Calculated properties

At the r2SCAN+rVV10 with HSE06 band edges level, a Pt (001) coating on Mg2SiO4 (100) shows an n-type barrier height of 4.18 eV.
According to r2SCAN+rVV10 with HSE06 band edges, Pm-3m NdHg(100) on I-42d CdSiAs2(101) (remark: this method failed a lab check: a barrier's change between two metals on one substrate; 4f levels left out) has an n-type barrier height of 0.36 eV and a p-type barrier height of 1.09 eV.
According to r2SCAN+rVV10 with HSE06 band edges, Cmcm ZrSi2(001) on R-3c TeO3(11-20) (remark: this method failed a lab check: a barrier's change between two metals on one substrate) has an n-type barrier height of -0.27 eV and a p-type barrier height of 3.41 eV.
At the r2SCAN with HSE06 band edges level, Ru on GaN(000-1) (remark: this method failed its lab check) shows an n-type barrier height of 1.27 eV and a p-type barrier height of 1.88 eV. In experiments on Ru on GaN, the Schottky barrier for electrons is 0.73 eV (n-type, Pt/Ru bilayer contact, I-V).
At the r2SCAN with hybrid band edges level, amorphous Mg0.6Sc0.4O1.2 on monolayer MoTe2 (remark: a learned potential made the glass; this method failed its lab check) shows a conduction-band offset (insulator minus the semiconductor) of 2.677 eV and a valence-band offset (semiconductor minus the insulator) of 1.82 eV.
At the r2SCAN with HSE06 band edges level, the K–InGaAs2 (110) interface (remark: this method failed a lab check: a barrier's change between two contacts on one III–V crystal; this method failed a lab check: a barrier's change between two nitrides or other such compounds on Si or Ge) shows an n-type barrier height of -0.30 eV and a p-type barrier height of 0.82 eV.
According to r2SCAN+rVV10 with HSE06 band edges, a Pd (001) coating on MgSiN2 (100) has an n-type barrier height of 3.62 eV.
At the r2SCAN+rVV10 with HSE06 band edges level, a Bi2Ru2O7 (111) contact on cubic GeTe (111) (remark: this method failed a lab check: a barrier's change between two metals on one substrate) shows an n-type barrier height of 0.65 eV and a p-type barrier height of -0.37 eV.
At the r2SCAN+rVV10 with HSE06 band edges level, a WP2 (111) contact on BaMg2As2 (0001) (remark: this method failed a lab check: a barrier's change between two metals on one substrate) shows an n-type barrier height of 0.76 eV and a p-type barrier height of 0.82 eV.
At the r2SCAN with HSE06 band edges level, the Zr5Ge3–Ge (110) interface shows an n-type barrier height of 0.55 eV and a p-type barrier height of 0.10 eV.
At the r2SCAN with HSE06 band edges level, the Nb3In–ZnTe (001) interface (remark: this method failed its lab check) shows an n-type barrier height of 1.25 eV and a p-type barrier height of 0.71 eV.
According to r2SCAN+rVV10 with HSE06 band edges, the Nb (110)/monolayer MoSSe (Se side down) contact (remark: this method failed a lab check: a barrier's change between two contacts, against spectra) has an n-type barrier height of 0.877 eV and a p-type barrier height of 1.07 eV.
According to r2SCAN with HSE06 band edges, the CoSi2–Si (100) interface, with segregated B (remark: this method failed its lab check) has an n-type barrier height of 0.81 eV and a p-type barrier height of 0.31 eV.
At the r2SCAN with HSE06 band edges level, the Pd3P–6H-SiC (000-1) interface (remark: this method failed its lab check) shows an n-type barrier height of 0.83 eV and a p-type barrier height of 2.08 eV.
At the r²SCAN level, Ga_(Ge,Si) at the C49-TiSi2(010)/Si0.5Ge0.5(001) interface (1.62×10¹⁴ per cm²) (remark: a nearly equal site gives another shift; the Fermi level reaches a band edge; an idealized interface; this method failed its lab check) shows an electron barrier height of 0.59 eV and a p-type Schottky barrier height of 0.00 eV.
At the r2SCAN+rVV10 with HSE06 band edges level, a Ru (0001) coating on Y2SiO5 (−111) shows an n-type barrier height of 2.94 eV.
At the r2SCAN with HSE06 band edges level, VN on AlGaN2(000-1) (remark: this method failed its lab check) shows an n-type barrier height of 2.10 eV and a p-type barrier height of 2.09 eV.
At the r2SCAN+rVV10 with HSE06 band edges level, a LaPb3 (100) contact on Ba2HfS4 (001) (remark: this method failed a lab check: a barrier's change between two metals on one substrate) shows an n-type barrier height of -0.68 eV and a p-type barrier height of 2.30 eV.
At the r2SCAN with HSE06 band edges level, the CoGa–Ga2AsSb (110) interface (remark: this method failed a lab check: a barrier's change between two contacts on one III–V crystal; this method failed a lab check: a barrier's change between two nitrides or other such compounds on Si or Ge) shows an n-type barrier height of 0.07 eV and a p-type barrier height of 0.34 eV.
According to r2SCAN+rVV10 with HSE06 band edges, a tetragonal YSi2 (103) contact on V2MoO8 (100) (remark: this method failed a lab check: a barrier's change between two metals on one substrate) has an n-type barrier height of -0.02 eV and a p-type barrier height of 1.97 eV.
At the r2SCAN with HSE06 band edges level, Zr on Ge(001) shows an n-type barrier height of 0.29 eV and a p-type barrier height of 0.37 eV.
According to r2SCAN with HSE06 band edges, the NiSb–Ge (100) interface (remark: this method failed its lab check) has an n-type barrier height of 0.64 eV and a p-type barrier height of 0.01 eV.
According to r2SCAN with HSE06 band edges, the CaSi–Si (111) interface (remark: this method failed its lab check) has an n-type barrier height of 0.68 eV and a p-type barrier height of 0.44 eV.
According to r2SCAN+rVV10 with HSE06 band edges, a MnIr (101) contact on NbBO4 (110) (remark: this method failed a lab check: a barrier's change between two metals on one substrate) has an n-type barrier height of 0.63 eV and a p-type barrier height of 3.68 eV.